1. amorphous HfO₂ with a surface OH density of 6.7 nm⁻², surface Hf atom (bonded to 6 O, and to N of the adsorbate; 3.0 Å below the adsorbate-free surface's top heavy atom) beside intact adsorbed aniline, coverage 0.84 × 10¹⁴ cm⁻²: HSE06 ΔSCF on r2SCAN+rVV10 geometries (remark: its lab check passed, but had no case like this; one small patch, and a learned potential made the glass; less sure for a transition metal in a compound) core-level Hf 4f7/2 binding-energy shift (relative to the substrate's own line) 0.33 eV
2. low-cristobalite SiO₂ (101) facet terminated by single silanols at 4.9/nm², Hf atom (in C6H18HfN3; bonded to 3 N, and to 2 O of the surface) of the adsorbed product of the step O-Hf(NEtMe)3* + NH3 → O-Hf(NH2)(NEtMe)2* + HNEtMe (earlier: Hf(NEtMe)4 binds at O-H and loses NEtMe as HNEtMe), coverage 0.61 × 10¹⁴ cm⁻²: r2SCAN ΔSCF on r2SCAN+rVV10 geometries (remark: not checked against measurements; the product may have lower forms; less sure for a transition metal in a compound) core-level Hf 4f7/2 binding-energy shift (relative to Hf bonded to 4 N in gaseous Hf(NEtMe)4) 0.91 eV, initial-state part of the Hf 4f7/2 shift (relative to Hf bonded to 4 N in gaseous Hf(NEtMe)4) 1.19 eV, final-state (screening) part of the Hf 4f7/2 shift (relative to Hf bonded to 4 N in gaseous Hf(NEtMe)4) -0.28 eV